First-principles data

According to r2SCAN meta-GGA, MgNbCo2 (P4/mmm) has a reflectivity (450 nm) of 51 %, a reflectivity (550 nm) of 50 %, a reflectivity (633 nm) of 54 % and a reflectivity (650 nm) of 53 %.
At the r2SCAN meta-GGA level, HfAgIn (Pmmn) shows a principal component of the electric field gradient at the indium site of 13.2 ×10²¹ V/m², an asymmetry parameter η of the In EFG tensor of 0.59, an In NQCC (absolute value) of 246 MHz and a highest In NQR frequency of 39.9 MHz.
According to r2SCAN+rVV10 shifted to the HSE06 gap, C12H18Cl2N2PdS (P-1) has a zero-frequency electronic refractive index of 1.80, an electronic dielectric constant of 3.24, an optical constant n at 589 nm of 1.85, a Δn (long-wavelength limit) of 0.139, a double refraction for 589 nm light of 0.163 and an Abbe number V_d of 21.
According to r2SCAN meta-GGA, Pd12Au3Zn (P4/mmm) has an elastic tensor component C11 of 207 GPa, an elastic tensor component C12 of 158 GPa, an elastic tensor component C13 of 159 GPa, an elastic tensor component C33 of 209 GPa, an elastic tensor component C44 of 69.4 GPa and an elastic tensor component C66 of 69.5 GPa.
At the r2SCAN meta-GGA level, Y2NbRu5Si2 (P4/mbm) shows a real dielectric function ε_1(633 nm) of 20 and an optical dielectric constant (imaginary part, 633 nm) of 21.
According to r2SCAN meta-GGA, YPd3Si2 (C2/m) has an atomic volume of 16.6 Å³ per atom.
According to r2SCAN meta-GGA, Pt2Ge (I4/mmm) has a real dielectric function ε_1(633 nm) of -5.8 and an optical dielectric constant (imaginary part, 633 nm) of 16.
At the r2SCAN+rVV10 level, C15H10CsNO4 (P2_1) shows an atomic volume of 10.1 Å³ per atom.